| compound | space group | method | mean phonon frequency (Cr) [cm-1] | mean phonon frequency (Fe) [cm-1] | mean phonon frequency (P) [cm-1] |
|---|---|---|---|---|---|
| CrFeP | Pnma | r2SCAN | 223 | 285 | 373 |